First-principles data

RuCo<sub>2</sub>O<sub>4</sub> (space group Imma), [010] axis strained uniaxially by -2%
functional: GGA-PBE
total magnetic moment per atom: 0.38 μB/atom

alpha-trisilicon tetranitride
functional: GFN1-xTB (tight binding)
remark: doubtful
harmonic average of the effective mass of holes over crystal directions: 2.506 m0